Calculated properties

| formula | symmetry | case | functional | result |
|---|---|---|---|---|
| Sc2CdSe4 | I41/amd | Ti substituting for Sc, 1 in 8 | MACE-MPA-0 (machine-learned potential) | ΔE_sub 1.7 eV |
| V2Mo3Cr4 | P-3m1 | (10-10) surface plane, 7.3-Å-thick slab | DFT-r2SCAN | calculated band-gap energy 0.0 eV |